DFT results

1. amorphous SiO2 with a surface OH density of 4.1 nm⁻², band of the symmetric C-H stretch of CH3 bonded to Si (2 modes per cell) at the reacting site after the step O-H* + SiMe3(NMe2) → O-SiMe2(NMe2)* + CH4, slab model with a cell area of 1.5 nm²: DFT-PBEsol (remark: not checked against measurements; one small patch, and a learned potential made the glass; the product may have lower forms) infrared intensity (per cell, field normal to the surface) 1.8 km/mol
2. β-Si3N4(0001) with NH2 and NH coverages of 6.0 and 6.0 nm⁻², band of the bend of NH bonded to two Si (2 modes per cell) at the reacting site before the step Mo(CO)6 → Mo(CO)5* + CO, slab model with a cell area of 1.5 nm²: rev-vdW-DF2 (remark: not checked against measurements) infrared intensity (per cell, field normal to the surface) 18 km/mol
3. Si(110) with each topmost Si atom capped by a single H, band of the antisymmetric Hf-Cl stretch of Cl bonded to Hf (2 modes per cell) at the reacting site after the step Si-H* + HfCl4 → Si-HfCl3* + HCl, slab model with a cell area of 1.3 nm²: rev-vdW-DF2 (remark: not checked against measurements; the product may have lower forms) infrared intensity (per cell, field normal to the surface) 1.8 km/mol